Simulation summary

rev-vdW-DF2 run on Cu(111) (clean surface), ordered monolayer of the phosphonic acid C6H7O3P (R-PO(OH)2 → RPO3* + H2, R = phenyl), 5.21 molecules per nm², 2 per cell (remark: not checked against measurements) finished: work function of the uncoated surface = 5.07 eV
r²SCAN+rVV10 on rev-vdW-DF2 geometries run on bare Mo(110), ordered monolayer of the carboxylic acid C19H38O2 (R-COOH → RCOO* + ½ H2, R = octadecyl), 4.77 molecules per nm², 1 per cell (remark: not checked against measurements) finished: work function of the uncoated surface = 4.76 eV